Calculated properties

Crystal, Space group, Functional, Volume per atom [Å³/atom]
trigonal SrMnWO₆, #149, MACE-MPA-0 (machine-learned potential), 14